At the HSE06 on r2SCAN geometries level, a Zn atom (bonded to 5 O at 1.94 to 2.39 Å) in a-InGaZnO4 obtained at a quenching rate of 3 K ps⁻¹ (undefected host, quenched structure no. 1) (remark: such values missed their lab check; a learned potential made the glass) shows a ⁶⁷Zn quadrupolar coupling constant C_Q of -19.8 MHz.